With r2SCAN, we obtain for B2 TiRu (space group Pm-3m) (remark: without LO-TO splitting) a top optical phonon of 228 cm⁻¹.